Within DFT (r2SCAN), migration of N interstitials along the (113) twin boundary in TiSi2 with the C54 structure (axes ordered a < b < c) (remark: not checked against measurements) is found to have a segregation energy from the same defect in bulk TiSi2 (negative if bound) of -1.84 eV.
Nb on Hf's site next to Si on Hf's site in monoclinic HfO2 (P21/c) (net spin 2 μB at charge -1 and 1 μB at charge -2, in a metastable form at charge -2) was studied in DD-r2SCAN, where its transition level above valence band (-1/-2) equals 6.05 eV and its transition level below conduction band (-1/-2) equals 0.53 eV.
An O atom (bonded to 3 Ga; 3.10 Å from the defect) (the lower in coupling of 2 such) at interstitial H (charge -1; as H on metal; nearest metals Ga at 1.7 Å, Ga at 1.8 Å, Ga at 2.6 Å, Zn at 2.7 Å and In at 3.1 Å) in amorphous In-Ga-Zn oxide (In:Ga:Zn = 1:4:1) was studied in DFT (r2SCAN) (remark: such values missed their lab check; a learned potential made the glass; usually not the lowest form at this charge), where its quadrupole coupling C_Q of ¹⁷O equals 5.67 MHz and its field-gradient asymmetry η equals 0.17.
Within LAK on r2SCAN geometries, a Zn atom (bonded to 3 O; to 4 O without the defect; 2.08 Å from the defect) at an O vacancy (charge 0; the missing O was bonded to 1 In and 3 Zn; nearest metals In at 1.8 Å, Zn at 1.9 Å, Zn at 2.1 Å, Zn at 2.7 Å and Zn at 3.7 Å) in a-In–Ga–Zn–O with cation ratio In:Ga:Zn = 5:1:6 (remark: such values missed their lab check; a learned potential made the glass) is found to have a quadrupole coupling C_Q of ⁶⁷Zn of 27.7 MHz.
Within PBEsol on HSE06 geometries, Ir_Zn in ZnO (charge +2, spin 1/2, about Cs symmetry, nucleus: Zn with 4 O at 1.94 to 2.01 Å, 3.5 Å from the atom with the most spin, mean of 2 alike) (remark: sensitive to the k-mesh) is found to have a quadrupole coupling eQVzz/h of ⁶⁷Zn of 20.5 MHz and a net spin on the atom (in its Voronoi cell) of 0.019 electrons.
A C atom (in C9H17HfN2; bonded to H, 2 C and Hf; one of 5 alike) of the adsorbed product of the step HfCp(NMe2)3 → Hf(C5H5)(NMe2)2* + NMe2* on Si(100)-p(2×2) (clean, buckled dimers) (adsorbed at an areal density of 0.85/nm²) was studied in r2SCAN ΔSCF on r2SCAN+rVV10 geometries (remark: not checked against measurements; the product may have lower forms), where its core-level C 1s binding-energy shift (relative to C bonded to H, 2 C and Hf in gaseous HfCp(NMe2)3) equals 0.20 eV.
Within rev-vdW-DF2, the transition state for diffusion of O into the Ru(10-10) surface (the most weakly bound atom of an adsorbed layer of 4.3 O atoms/nm² (3 per cell), with the others left on the surface, between its most stable site up to 2.15 Å deep and that 2.15 to 4.3 Å deep) is found to have a height of O above the clean surface's top atoms of -3.39 Å, a distance from O to the nearest Ru of 1.88 Å, a distance from O to the nearest other O of the layer of 4.98 Å and a Bader charge of O of -0.93 e.
the reaction Ir(EtCp)(CO)2* → Ir(EtCp)(CO)* + CO* on Ir(111) precovered with 1.9 (EtCp) per nm² (slab area 1.61 × 10⁻¹⁴ cm² per cell) was studied in harmonic transition-state theory on RPBE//rev-vdW-DF2 (remark: may be too fast, as any rise to the separated fragments isn't counted), where its log10 of the reaction probability per collision from the gas (300 °C, if the layer doesn't block it) equals -12.1.
Within HSE06-D3//r2SCAN+rVV10, SiH2Cl2 adsorption on clean P4_2/mnm GeO2(110) (adsorbed without dissociation, 0.93/nm²) (remark: not checked against measurements; depends on the slab's thickness; at best metastable, as a reacted form is lower in r2SCAN+rVV10) is found to have an adsorption energy (negative if bound) of -0.90 eV.
Within r2SCAN on HSE06 geometries, Rh on Ga's site in wurtzite GaN (P63mc) (charge 0, spin 1, about C3v symmetry, nucleus: Ga with 4 N at 1.94 to 1.96 Å, 3.22 Å from the atom with the most spin, mean of 3 alike) (remark: the isotropic part lacks core polarization; in a test radical the isotropic part was over 25% off the all-electron value) is found to have an isotropic ⁶⁹Ga hyperfine coupling a of 21.2 MHz and an axial ⁶⁹Ga hyperfine coupling b (A∥ = a + 2b) of 1.42 MHz.
the oxygen vacancy with added hydrogen near the interface between HfO2 and (001) germanium (0.4 Å deep in a-HfO2 from interface 1 (top (001) surface of Ge)) was studied in DFT (r2SCAN) (remark: one site in one model; includes a wider rearrangement of the stack; the carrier is trapped on other atoms nearby; the passivant doesn't stay bonded at the defect; not checked against measurements), where its binding energy (positive if bound) relative to a free H atom (charge +1 before and after) equals 3.65 eV.
Within r2SCAN+rVV10, the band of the O-H stretch of weakly hydrogen-bonded OH bonded to two Al (the higher in wavenumber of 2 such; one mode per cell) at the reacting site before the step O-SiMe3* + TiCl4 → O-TiCl3* + SiMe3Cl (earlier: SiMe3(NMe2) binds at O-H and loses NMe2 as HNMe2) on hydroxyl-covered (0001) face of alpha-Al2O3 with 15.3 bridged OH groups/nm² (computational cell 1.4 nm² in area) (remark: such values missed their lab check in r2SCAN+rVV10; rough for a hydrogen-bonded group) is found to have an anharmonic wavenumber (Morse estimate) of 3699 cm-1.
Within HSE06 on r2SCAN geometries, Ir interstitial in a-SrTiO3 (q = -1, EF = Eg/2 above the VBM, average of the lowest-energy sites of all cells) (remark: not checked against measurements; a learned potential made the glass) is found to have a solution energy (against a free Ir atom) of -2.54 eV.
Within r2SCAN+rVV10, the removal of one surface atom as GeCl2(g) on germanium (100) surface, initially bare with p(2×2) buckled dimers, with 9.4 × 10¹⁴ Cl atoms/cm² adsorbed (periodic surface cell, 1.28 nm² in area) (remark: not checked against measurements; a rebuilt layer, which a real surface needn't reach; an upper bound) is found to have a removal energy (at the easiest site found, with any ligands taken from the surface) of 1.05 eV.
Mn on Ga's site in Ga7AlAs8 (F-43m) (an ordered alloy, on the 4a site with 4 As neighbours at a mean 2.46 Å, with the pure elements as reservoirs) was studied in r2SCAN with HSE06 band edges (remark: not checked against measurements), where its formation energy with Fermi level in mid gap equals 0.49 eV and its most stable charge with Fermi level in mid gap equals -1 e.
The etch step (*CH2)2(*O)SiF + HF(g) + H2O(g) → (*CH2)2SiF2 + *OH + H2O(g) (HF breaking the Si-O back bond, with H2O as the proton's relay; CH2 in place of two of the site's O neighbours) on α-cristobalite SiO2(101) with 4.9 single silanols per nm² (1.63 nm² cell) was studied in HSE06-D3(BJ)//r2SCAN+rVV10 with a ωB97M-V cluster correction (remark: not checked against measurements), where its co-adsorption energy of both molecules before reaction (negative if bound) equals -1.26 eV, its reaction energy (from the separated reactants to the separated products) equals 0.01 eV and its reaction energy (from the separated reactants to the adsorbed products, before desorption) equals -0.60 eV.
An O atom (bonded to 2 In and 2 Zn at 1.96 to 2.42 Å) in amorphous In-Zn-O with In:Zn = 2:1 (pristine, quenched model 7) was studied in r2SCAN with semicore states (remark: such values missed their lab check; a learned potential made the glass), where its quadrupole coupling C_Q of ¹⁷O equals -1.64 MHz.
Within G0W0@ωB97X-D3(BJ)//ωB97X-D3(BJ), gaseous HfF3(NH3) (name: amminetrifluorohafnium) (remark: not checked against measurements) is found to have a binding energy of occupied level 1 (counted from the highest, with levels of like energy grouped) of 6.8 eV, a binding energy of occupied level 2 (counted from the highest, with levels of like energy grouped) of 13.4 eV, a binding energy of occupied level 3 (counted from the highest, with levels of like energy grouped) of 14.0 eV, a binding energy of occupied level 4 (counted from the highest, with levels of like energy grouped) of 14.4 eV, a binding energy of occupied level 5 (counted from the highest, with levels of like energy grouped) of 15.0 eV and a binding energy of occupied level 6 (counted from the highest, with levels of like energy grouped) of 15.4 eV.
nitrogen substituting for oxygen near the interface of amorphous Al2O3 on amorphous In3GaZn2O8 (0.1 Å into the amorphous In3GaZn2O8 from interface 1, at a site bonded to 1 Al + 1 Ga + 1 In, Fermi level at the VBM of amorphous In3GaZn2O8, against N2 molecules and O2 molecules) was studied in hybrid DFT (HSE06) (remark: one site in one model; not converged with the cell's size; not checked against measurements), where its formation energy (charge +1) equals 3.29 eV.
the gas-phase oxidative addition RhCl3 + SiHCl3 → RhH(SiCl3)Cl3 was studied in ωB97X-D3(BJ) (remark: a ground state's spin is unsure; a species has a lower, rearranged form; the bond is only partly broken in the product), where its reaction entropy at 298 K and 1 bar equals -170.8 J/(mol K) and its zero-point contribution to the reaction enthalpy equals 1.1 kJ/mol.
adsorbed SiCl2CH3 on the Mo–Si-terminated t-MoSi2(110) surface (t = tetragonal) was studied in rev-vdW-DF2, where its shortest bond from adsorbate Si to surface Mo equals 2.52 Å, its shortest bond from adsorbate Si to surface Si equals 2.73 Å, its shortest bond from adsorbate Cl to surface Mo equals 2.66 Å, its C-H bond length within the adsorbate equals 1.10 Å, its C-Si bond length within the adsorbate equals 1.88 Å and its longest Si-Cl bond length within the adsorbate equals 2.35 Å.
(110) cleavage of CeO2 (Fm-3m) (CaF2-type, interlayer spacing of 1.92 Å at the cleavage plane, mixed Ce–O termination on both faces) was studied in DFT (r2SCAN), where its rigid separation energy (at a rigid opening of 1.05 Å) equals 1.722 J/m², its rigid separation energy (at a rigid opening of 1.4 Å) equals 2.160 J/m², its rigid separation energy (at a rigid opening of 1.9 Å) equals 2.550 J/m², its rigid separation energy (at a rigid opening of 2.6 Å) equals 2.810 J/m², its rigid separation energy (at a rigid opening of 3.6 Å) equals 2.933 J/m² and its rigid separation energy (rigidly separated, far apart) equals 2.975 J/m².
Within r2SCAN+rVV10, a free-standing (101) film of 6 cation layers cut from tetragonal (P42/nmc) ZrO2 (indexed on a 3.6 × 3.6 × 5.2 Å cell, bare, doped with 1 Ta for Zr and 1 N for O per 45 Å² cell, dopants in the middle layers) (remark: not checked against measurements; the k-mesh can miss a band edge) is found to have an ionisation energy (face with the higher vacuum level) of 7.13 eV, an ionisation energy (face with the lower vacuum level) of 7.03 eV, an electron affinity (face with the higher vacuum level) of 3.04 eV, an electron affinity (face with the lower vacuum level) of 2.94 eV and a calculated band gap (counting any surface states) of 4.08 eV.
Within r2SCAN+rVV10, the band of the symmetric Cu-N stretch of N bonded to two C and two Cu (mixed with the motion of the slab's own bonds; one mode per cell) at the reacting site after the step SiMe3(NMe2) → SiMe3* + NMe2* on clean Cu(100) (computational cell 1.0 nm² in area) (remark: not checked against measurements; the product may have lower forms) is found to have an infrared intensity (per cell, field normal to the surface) of 1.7 km/mol.
Within r2SCAN with a full core hole, an O atom (neighbours Ga at 1.83 Å (which has 4 O), Zn at 1.90 Å (3 O), In at 2.08 Å (6 O); 2.93 Å from the defect) at an O vacancy (charge 0; the missing O was bonded to 2 Ga and 2 Zn; nearest metals Ga at 1.5 Å, Ga at 1.6 Å, Zn at 2.5 Å, Zn at 3.3 Å and Zn at 3.6 Å) in low-density amorphous InGaZnO4 (5.24 g/cm³) (remark: such values missed their lab check; a learned potential made the glass) is found to have a shift of the onset of the O K-edge absorption (relative to the same atom without the defect) of -0.44 eV and a shift of the centroid of the O K-edge absorption (relative to the same atom without the defect) of -0.01 eV.
the gas-phase protolysis W(CH3)5(OH) + H2O → W(CH3)4(OH)2 + CH4 was studied in ωB97M-V//ωB97X-D3(BJ) (remark: this method missed its lab check on transition metals' reaction enthalpies), where its reaction enthalpy at 298 K equals -125.6 kJ/mol, its Gibbs energy of reaction at 100 °C and 1 bar equals -120.0 kJ/mol, its Gibbs energy of reaction at 200 °C and 1 bar equals -118.4 kJ/mol, its Gibbs energy of reaction at 300 °C and 1 bar equals -116.7 kJ/mol and its Gibbs energy of reaction at 400 °C and 1 bar equals -115.0 kJ/mol.
Within ωB97M-V//r2SCAN+rVV10, the reaction Al(NMe3)2* + 3 F* → Al vacancy + AlF3(NMe3)2(g) at a top Al atom (originally bonded to 6 F) on 6-coordinate surface site on α-AlF3(01-12) (periodic surface cell, 1.92 nm² in area) (remark: not checked against measurements; a state may be metastable) is found to have a desorption energy of the etch product of 3.88 eV.
Within r2SCAN+rVV10, the reaction HF(g) → F(surface) + 1/2 H2(g) on pristine CoSi2(111) slab with Si-Co-Si trilayer termination after F adsorption at 3.6 per nm² (periodic surface cell, 1.10 nm² in area) (remark: not checked against measurements) is found to have a mean reaction energy (from zero up to this coverage) of -1.53 eV.
The Sc_Al–V_N pair in AlN (charge -1, spin 1, about Cs symmetry, nucleus: Sc with 3 N at 2.11 to 2.16 Å, part of the defect and with the most spin) was studied in DD-PBE0 on HSE06 geometries (remark: not checked against measurements), where its quadrupole coupling eQVzz/h of ⁴⁵Sc equals 12.5 MHz.
CuZn (Pm-3m) (under (112)[-1-11] shear, all other stress components relaxed) was studied in DFT (r2SCAN) (remark: so low a stress is rough, and there may be a later peak), where its true shear stress (at 1.4% shear strain) equals 0.16 GPa, its true shear stress (at 3.5% shear strain) equals 0.43 GPa, its true shear stress (at 4.4% shear strain) equals 0.52 GPa, its true shear stress (at 5.2% shear strain) equals 0.59 GPa, its true shear stress (at 5.7% shear strain) equals 0.61 GPa and its true shear stress (at 6.1% shear strain) equals 0.59 GPa.
Cd on N's site in WN (Pm-3m) (rich limits set by the pure elements or spontaneous vacancies, ignoring other compounds) was studied in DFT (r2SCAN) (remark: not checked against measurements), where its solution energy (W-rich, Cd from bulk Cd) equals 4.64 eV and its solution energy (N-rich, Cd from bulk Cd) equals 5.60 eV.
Within DD-PBE0 on HSE06 geometries, a defect pair of vanadium replacing silicon and interstitial fluorine in 4H-SiC (P63mc) (4H polytype, charge -1, spin 1/2, on the hexagonal site of Si, about Cs symmetry, nucleus: V with 1 F at 1.89 Å and 4 C at 1.99 to 2.03 Å, part of the defect and with the most spin) (remark: not checked against measurements; a mean over unlike nuclei or directions; the sign means little, as η is near 1) is found to have a quadrupole coupling eQVzz/h of ⁵¹V of -10.3 MHz.